Simulation summary

Calculations on Cs2Cd2O3 in P21/m with DD-r²SCANH with spin-orbit coupling yield a calculated band gap of 3.2 eV.
With r²SCAN+rVV10, we obtain for La3SnO in Pm-3m a calculated band gap of 0.0 eV.
As measured, CuSbS2 (Pnma) has an optical gap of 1.5 eV (surface oxidised to antimony oxide, optical measurements). With rev-vdW-DF2, we obtain for chalcostibite CuSbS2 in Pnma a calculated band gap of 0.2 eV.
Calculations on K2NiF4-type Ca2SiO4 with hybrid DFT (HSE06) yield a calculated band gap of 6.1 eV.
Calculations on Ni7CuGe4 in Pm with DFT (r2SCAN) yield a calculated band gap of 0.0 eV.
With DFT (r2SCAN), we obtain for HfB12 in Fm-3m a calculated band gap of 0.0 eV.
Calculations on In2O2(CO3) in Pbam with hybrid DFT (HSE06) yield a calculated band gap of 3.5 eV.
With G0W0 with spin-orbit coupling, we obtain for MgSc2HfTe6 in P-31m a calculated band gap of 1.1 eV.
With B3LYP, we obtain for Bi7AlSi8O28 in P1 a calculated band gap of 4.8 eV.
With TASK, we obtain for SrAcAlTiO6 in P4_2/mmc a calculated band gap of 3.6 eV.
With hybrid DFT (HSE06), we obtain for Ca7Ge2S6 in R-3m a calculated band gap of 0.3 eV.
With hybrid DFT (HSE06), we obtain for Ca3In4O9 in C2/m a calculated band gap of 3.7 eV.